{"compound": "GeH4 oxidative addition at the iridium center of Ir(acac)(CO)2 yielding IrH(GeH3)(acac)(CO)2 in the gas phase", "system": "acac: acetylacetonate", "method": "ωB97X-D3(BJ)", "activation entropy at 298 K and 1 bar relative to the separated reactants on the singlet surface [J/(mol K)]": -142.3, "ΔE_ZPE (singlet TS minus separated reactants) [kJ mol⁻¹]": 1.8}
{"compound": "S in place of Si at the coincident-lattice interface between the Si-terminated (111) face of NiSi2 and the O-terminated (0001) face of α-quartz SiO2", "system": "solute replacing Si, d = 2.2 Å from the interface plane, solute density 1/0.88 nm⁻², coincidence cell 7:4, twist 19.1°, ε(SiO2) = 2.4%, 2.4%", "method": "r²SCAN", "remark": "not checked against measurements; an idealized interface, with no sites tried inside the SiO2; the partner has distorted", "segregation energy relative to a substitutional site in bulk NiSi2 (negative = favorable segregation) [eV]": -1.17}
{"compound": "the reaction Mo(C6H6)2* → Mo(C6H6)* + C6H6* on Mo(110) precovered with 11.4 O per nm²", "system": "1.75 nm² cell", "method": "harmonic transition-state theory on RPBE//rev-vdW-DF2", "remark": "the layer rearranges into a higher form than its reference, and a lower one may exist; the layer has a lower arrangement that the search missed; the path may rise further; only an estimate, as no saddle converged", "log10 of the reverse reaction rate per site in s⁻¹ at unit coverages and 300 °C": 13.1}
{"compound": "hydroxylated monoclinic HfO2(-111), with 2.3 terminal OH and 2.3 bridging OH per nm²", "system": "reaction O-H* + W(NtBu)2(NMe2)2 → O-W(NtBu)2(NMe2)* + HNMe2 (first ligand exchange), 1.31 nm² cell", "method": "transition-state theory on HSE06-D3(BJ)//r2SCAN+rVV10", "remark": "r2SCAN+rVV10 missed its lab check on barriers; a lower path may exist; the products lie above the transition state", "log10 k (s⁻¹) for barrier crossing from the adsorbed state, 100 °C": 11.0, "log10 k (s⁻¹) for barrier crossing from the adsorbed state, 200 °C": 11.4, "log10 k (s⁻¹) for barrier crossing from the adsorbed state, 300 °C": 11.6, "log10 k (s⁻¹) for barrier crossing from the adsorbed state, 400 °C": 11.7}
{"compound": "free-standing SnO2(110) (α-PbO2-type parent phase, Pbcn, No. 60, thickness of 4 cation layers)", "system": "indexing cell 4.7 Å × 5.7 Å × 5.2 Å, HF uptake of 2 per 39 Å² per side", "method": "r2SCAN+rVV10", "remark": "not checked against measurements; sensitive to the arrangement of H; the k-mesh can miss a band edge", "E_vac − E_CBM(bulk) averaged over both faces [eV]": 6.83}
{"compound": "amorphous Si46N32C26H28 (SiCN:H, [H] = 21 at.%)", "system": "reaction Si-C + H2 → Si-H + H-C of one molecule with one Si-C bond, at one 1.9 Å bond picked for a low product, with the attacked Si bonded to 2 N and 2 C, and the leaving C to 3 Si at angles of 110° and 117° to the bond, at the transition state", "method": "r2SCAN+rVV10", "remark": "the glass is a bond-switching model; other bonds change too", "imaginary-mode wavenumber with the rest of the host held rigid [1/cm]": 535, "distance of the departing carbon atom from the attacked silicon atom [Å]": 3.37, "r(Si_attacked–H_mol) for the molecule's attacking atom [Å]": 2.17, "distance d(H–H) between the molecule's attacking atom and the atom being transferred [Å]": 0.78, "r(leaving C···transferred H) [Å]": 2.16}
{"compound": "heavily silicon-doped BP (F-43m, 2.7×10²¹ dopant atoms/cm³ on 6.25% of the phosphorus sites)", "system": "periodically repeated neutral dopants, lattice constants fixed at the undoped r2SCAN values, no SOC", "method": "HSE06 on r2SCAN geometries", "remark": "not checked against measurements; the Fermi level is uncertain", "E_VBM − E_F [eV]": 0.511, "E_CBM − E_F [eV]": 2.244}
{"compound": "bare InP(110)", "system": "Cl atom (in Cl2HSi; bonded to Si; one of 2 alike) of reacted SiHCl3 (split into Cl2HSi (on P) and Cl (on In)), coverage 0.68 per nm²", "method": "r2SCAN+rVV10", "remark": "other products may be lower", "bond distance R(Cl–Si) [Å]": 2.07, "perpendicular height above the outermost heavy atom of the adsorbate-free substrate [Å]": 1.6}
{"compound": "rhenium diffusing through bulk rhodium", "method": "PBEsol", "remark": "the same calculation in r2SCAN missed its lab check; not relaxed in its magnetic state", "migration barrier of the Re_Rh–V_Rh complex [eV]": 2.84}
{"compound": "a-In–Ga–Zn–O with cation ratio In:Ga:Zn = 1:2:1", "system": "Ga atom (bonded to 4 O; 2.95 Å from the defect) at an O vacancy holding two H (charge +2; as one H on metal and a hydroxyl; the missing O was bonded to 2 Ga and 1 Zn; nearest metals Ga at 1.6 Å, Zn at 2.7 Å, Ga at 2.8 Å, Ga at 2.8 Å and Ga at 3.1 Å)", "method": "r²SCAN", "remark": "such values missed their lab check; a learned potential made the glass", "⁷¹Ga quadrupole coupling C_Q (eQV_zz/h) [MHz]": 11.3, "asymmetry parameter of the nuclear quadrupole interaction": 0.50}
{"compound": "adsorbate-free Ni(111) surface", "system": "ordered monolayer of the carboxylic acid C11H5F17O2 (R-COOH → RCOO* + ½ H2, R = 1H,1H,2H,2H-perfluorodecyl), molecular coverage 2.75 nm⁻², 1 per periodic cell", "method": "r2SCAN+rVV10 on rev-vdW-DF2 geometries", "remark": "not checked against measurements; uncertain by about 0.2 μB", "adsorption-induced change in the spin magnetic moment of the ferromagnetic slab [μB per molecule]": 0.4}
{"compound": "F/4H-SiC(11-20) at 7.5 F per nm², starting from the bare surface", "system": "reaction HF(g) → F(surface) + 1/2 H2(g), lateral cell area of 1.07 nm²", "method": "RPBE//r2SCAN+rVV10", "remark": "r2SCAN+rVV10 missed its lab check on metals", "average reaction energy from zero to this coverage [eV]": -1.37}